## ordered GaAl0.5In0.5O3 in R3
PBE+D3 results
average electron effective mass: 0.23 mₑ